## MoCl<sub>5</sub> on the fully Si–H terminated Si(111) surface, coverage 0.87 per nm², intact
HSE06-D3//r2SCAN+rVV10 results
remark: not checked against measurements; the program warned about an electronic state; the gap nearly closes, so it's sensitive to the cell and method
E<sub>ads</sub> (negative for stable adsorption): -0.59 eV

## AlMe2Cl adsorbed on α-cristobalite SiO2(101) with 4.9 Cl per nm², coverage 0.61 per nm², intact
HSE06-D3//r2SCAN+rVV10 results
remark: not checked against measurements; counts from the monomer, though the vapour can be largely dimers; at best metastable, as a reacted form is lower in r2SCAN+rVV10
E<sub>ads</sub> (negative for stable adsorption): -0.56 eV

## SiCl4 adsorbed on chlorinated α-Al2O3(0001), with 5.1 terminal Cl and 5.1 bridging OH per nm², coverage 0.73 per nm², intact
rev-vdW-DF2//r2SCAN+rVV10 results
remark: not checked against measurements
E<sub>ads</sub> (negative for stable adsorption): -0.21 eV

## C2H5SH adsorbed on bare Mo(110), coverage 0.89 per nm², intact
vdW-DF2 results
remark: the same calculation in r2SCAN+rVV10 missed its lab check; at best metastable, as a reacted form is lower in r2SCAN+rVV10
E<sub>ads</sub> (negative for stable adsorption): -1.07 eV

## benzotriazole adsorbed on Ru(0001), with a full layer of H in fcc hollows, coverage 0.99 per nm², intact
rev-vdW-DF2 results
remark: not checked against measurements
E<sub>ads</sub> (negative for stable adsorption): -0.65 eV

## ZrCp(NMe2)3 adsorbed on fluorinated wurtzite ZnO(10-10), with 11.9 F per nm², coverage 0.50 per nm², intact
HSE06-D3//r2SCAN+rVV10 results
remark: not checked against measurements; the surface is metastable, as it has a lower form; a bond of the surface opens
E<sub>ads</sub> (negative for stable adsorption): -2.51 eV

## TiCl<sub>4</sub> adsorbed on the fluorinated m-HfO<sub>2</sub>(-111) surface with a surface F density of 18.3 nm⁻², coverage 0.76 per nm², intact
HSE06-D3//r2SCAN+rVV10 results
remark: not checked against measurements; partly dissociated, with a bond stretched by over 18%; the surface is metastable, as it has a lower form; a bond of the surface opens
E<sub>ads</sub> (negative for stable adsorption): -1.23 eV

## AlMe2(OiPr) adsorbed on amorphous Si3N4 with 4.3 NH2 and 4.3 NH per nm², coverage 0.86 per nm², intact
HSE06-D3//r2SCAN+rVV10 results
remark: not checked against measurements; one small patch, and a learned potential made the glass; counts from the monomer, though the vapour can be largely dimers; the surface is metastable, as it has a lower form
E<sub>ads</sub> (negative for stable adsorption): -2.11 eV